Formula, Space group, Theory, Result
tetragonal Cr3PdN, "P-4m2, tetragonal", DFT-r2SCAN, shear modulus 80.5 GPa; modulus of elasticity 204 GPa; transverse contraction ratio 0.27; density 7.31 g cm⁻³; bulk modulus (K) 148 GPa; universal anisotropy factor A_U 0.07
monoclinic Fe2Ni3Pt, "C2/m, monoclinic", DFT-r2SCAN, Fe 3d PDOS per atom integrated over occupied states 6.6; mean energy of the filled iron 3d states measured from the Fermi level -3.47 eV; Ni 3d PDOS per atom integrated over occupied states 8.8; mean energy of the filled nickel 3d states measured from the Fermi level -2.21 eV; Pt 5d PDOS per atom integrated over occupied states 9.1; mean energy of the filled platinum 5d states measured from the Fermi level -4.07 eV